Within HSE06 with spin-orbit coupling, HgSnS (space group P2₁/m) is found to have a HSE06 energy gap without minus with spin-orbit interaction of 0.00 eV and an Eg (HSE06, no SOC) of 0.00 eV.